First-principles data

1. monoclinic ordered InSe0.5S0.5 in P2/m: LDA (remark: doubtful: it relaxed to a cell whose proportions differ from the given one's by over 8%) lowest optical phonon at the zone centre (negative if imaginary) 38.04 cm⁻¹, mean electronic relative permittivity 13.22, long-wavelength refractive index (mean over directions) 3.636
2. rock-salt ZrC in Fm-3m, +3% biaxial strain in the (110) plane: HSE06 lowest optical phonon at the zone centre (negative if imaginary) 329.6 cm⁻¹
3. tetragonal TaScP in P4/nmm: PBEsol lowest optical phonon at the zone centre (negative if imaginary) 141.1 cm⁻¹
4. NaAlS2 in I-4m2: PBEsol lowest optical phonon at the zone centre (negative if imaginary) 90.65 cm⁻¹, mean electronic relative permittivity 4.620, long-wavelength refractive index (mean over directions) 2.149, birefringence (extraordinary less ordinary index) -0.075
5. Ba2LaRuO6 in P-1, +1% biaxial strain in the (100) plane: HSE06 (remark: not the ground state) lowest optical phonon at the zone centre (negative if imaginary) 47.75 cm⁻¹
6. orthorhombic FeMgO4 in Pnc2: MACE-MPA-0 (machine-learned potential) lowest optical phonon at the zone centre (negative if imaginary) 115.6 cm⁻¹
7. Fr2Tl2I3Br in Pm, +1% uniaxial strain along [001]: HSE06 lowest optical phonon at the zone centre (negative if imaginary) 12.53 cm⁻¹
8. trigonal Pd2LaBaP2 in P-3m1, at 6 GPa: PBEsol lowest optical phonon at the zone centre (negative if imaginary) 79.17 cm⁻¹